DFT results

According to r2SCAN meta-GGA, the point defect S_{i} in Ni2Al3 (P-3m1) (ground-state site, S displaces host Ni from its site, 7-fold Al coordination, ejected Ni off the lattice) has a smallest ħω of the three localized S modes in a rigid host lattice of 22 meV, an energy quantum of the second-highest of the three localised sulfur vibrations with the host held fixed of 22 meV and a highest vibrational mode energy ħω of S (host atoms fixed) of 41 meV.